compound	case	functional	remark	transition level above valence band of amorphous In2O3 (+4/+2) [eV]
Hf on In's site with added H near the interface of amorphous HfO2 on amorphous In2O3	3.0 Å into the amorphous In2O3 from interface 1	TASK	one site in one model; the glass itself may hold the carrier; includes a wider rearrangement of the stack; the same calculation in HSE06 missed its lab check	0.37